| Formula | Case | Method | Remark | Isotropic component of the ¹⁷⁷Hf hyperfine tensor [MHz] | ¹⁷⁷Hf anisotropic hyperfine parameter b (A∥ = a + 2b) [MHz] |
|---|---|---|---|---|---|
| baddeleyite-type hafnium dioxide | Nb_Hf-S_O associate, charge 0, spin 1/2, on the O site with 3 Hf at a mean 2.08 Å, about C1 symmetry, nucleus: Hf with 7 O at 2.04 to 2.23 Å, 3.49 Å from the atom with the most spin | r2SCAN on HSE06 geometries | hardly checked against measurements for such a metal; the isotropic part lacks core polarization | 11.4 | 0.38 |